Computed values

With HSE06, we obtain for CaSbAsO6 (space group P312) an electron effective mass of 0.42 m_e.
With TASK, we obtain for BaSiV2O8 (space group P-3m1) an electron effective mass of 3.06 m_e.
With TASK, we obtain for mercuric selenide (space group P3_221) ([1-100] axis strained by +2.4%, remaining dimensions unchanged) an electron effective mass of 0.53 m_e. Experiment gives unstrained HgSe (zinc blende, F-43m) an electron mass of 0.03 m_e.
Calculations on TlAsP2S6 (space group P2_1) with r2SCAN (remark: doubtful) yield an electron effective mass of 0.59 m_e.
With r2SCAN, we obtain for lanthanum lutetium oxide (space group P3m1) (+0.8% (11-20) biaxial strain) (remark: doubtful) an electron effective mass of 1.18 m_e.
Calculations on LaAlP2O6 (space group R-3m) (at 5 GPa) with PBEsol (remark: doubtful) yield an electron effective mass of 3.78 m_e.
Calculations on Cd2HgSe2Te (space group Cm) with r2SCAN yield an electron effective mass of 0.04 m_e.
With rVV10, we obtain for C18H14O2S2 (space group P-1) (at 4 GPa) (remark: doubtful) an electron effective mass of 0.90 m_e.
With PBEsol, we obtain for K2Rb2TeSe (space group Imma) an electron effective mass of 0.30 m_e.
Calculations on Li2PtBr6 (space group Fm-3m) with PBEsol yield an electron effective mass of 0.35 m_e.
With PBEsol, we obtain for Mg2AuAlTe4 (space group I-42m) an electron effective mass of 0.11 m_e.
Calculations on BaCaCu4O6 (space group P2_1/m) with BEEF-vdW (remark: doubtful: the gap is so narrow that the bands may be inverted) yield an electron effective mass of 1.08 m_e.
With r2SCAN, we obtain for Cu6TaVTe8 (space group P-4m2) (+1% (110) biaxial strain) an electron effective mass of 1.26 m_e.
With LDA, we obtain for Bi2Sb2STe5 (space group R3m) ([11-20] axis strained by +2%, remaining dimensions unchanged) an electron effective mass of 0.19 m_e.
Calculations on C20H10N4O2 (space group P-1) (at 1 GPa) with r2SCAN+rVV10 yield an electron effective mass of 1.66 m_e.
With PBEsol, we obtain for InSeO3H (space group P-1) an electron effective mass of 0.63 m_e.
With rVV10, we obtain for C24H15NF6O8S8 (space group P-1) an electron effective mass of 3.59 m_e.
Calculations on 6H-carborundum (space group P6_3mc) (shear strain of +2.25% between the [1-100] and [11-20] directions) with HLE17 yield an electron effective mass of 0.54 m_e. Experimentally, unstrained SiC (6H, P63mc) has an electron mass of 0.69 m_e.
With r2SCAN, we obtain for Cu2HgGeS3Se (space group Cm) (remark: doubtful: the gap is so narrow that the bands may be inverted) an electron effective mass of 0.06 m_e.
Calculations on BaTiS4 (space group C2/c) (+1% (100) biaxial strain) with r2SCAN (remark: doubtful) yield an electron effective mass of 2.71 m_e.
With r2SCAN, we obtain for AlCuF6 (space group R-3) (remark: doubtful) an electron effective mass of 6.15 m_e.
With r2SCAN, we obtain for LaZrNO2 (space group Pmma) (lattice parameters set to LaTiNO2 values) an electron effective mass of 0.50 m_e.
Calculations on Na2InGaTe4 (space group Amm2) with sX-LDA yield an electron effective mass of 0.15 m_e.
With PBEsol, we obtain for Sr4TiGeO8 (space group Cmmm) (remark: doubtful) an electron effective mass of 1.55 m_e.